First-principles data

According to r2SCAN, V(Ni)^{0} in intermetallic Lu5Co6Ni5 (R-3m) has a change in total cell magnetization due to one vacancy of 0.29 Bohr magnetons.